Q: What does DFT-HSE06 give for a neutral vacancy on the tin sublattice (site 3 of 4) in Si₅GeSn₄ (space group Imm2) (30-atom cell)?
A: The calculated E_gap (HOMO-LUMO) is 0.000 eV.

Q: What does WC give for Cd substituting for Al (site 5 of 6) in Al2AsSb (space group Pm) (8.33% Cd)?
A: The calculated E_gap (HOMO-LUMO) is 0.000 eV.